Simulation summary

| Formula | Space group | System | Theory | Remark | Theoretical strength in shear τth (first local maximum of the Cauchy stress) [GPa] | Shear strain (engineering) at peak stress [%] |
|---|---|---|---|---|---|---|
| Ir | Fm-3m | (111)[11-2] shear at a constant hydrostatic pressure of 8 GPa, other stress components relaxed, stress and strain relative to the hydrostatic state | GGA-PBEsol | not checked against measurements; in r2SCAN an instability sets in before the peak | 22.2 | 15.5 |